Calculated properties

Q: What does r2SCAN+rVV10 give for orthorhombic Sc₃AsSe₂ (Immm) (remark: 91% if the elements aren't told apart)?
A: The share of the equilibrium shape on its main form of face is 57 %.

Task: estimate the DFT (r2SCAN) result for monoclinic CaLaFeVO₆ (Pc) (remark: 37% if the elements aren't told apart).
Answer: share of the equilibrium shape on its main form of face 20 %

Q: What does DFT (r2SCAN) give for tetragonal ordered Hf₀.₂Zr₀.₈N (I4/m) (remark: 100% if the elements aren't told apart)?
A: The share of the equilibrium shape on its main form of face is 67 %.

Q: What does DFT (r2SCAN) give for YNiO3 (Pnma)?
A: The share of the equilibrium shape on its main form of face is 39 %.

Q: What does DFT (r2SCAN) give for orthorhombic MnFeAl (Pmmm) (remark: 55% if the elements aren't told apart)?
A: The share of the equilibrium shape on its main form of face is 36 %.

Task: estimate the r2SCAN+rVV10 result for tetragonal NaSn₃Se₄ (I4/mmm) (remark: 48% if the elements aren't told apart).
Answer: share of the equilibrium shape on its main form of face 40 %

Task: estimate the r2SCAN+rVV10 result for tetragonal La₅Te₄I (I4/m) (remark: 72% if the elements aren't told apart).
Answer: share of the equilibrium shape on its main form of face 41 %

Task: estimate the r2SCAN+rVV10 result for tetragonal Y₅InTe₄ (I4/m) (remark: 83% if the elements aren't told apart).
Answer: share of the equilibrium shape on its main form of face 49 %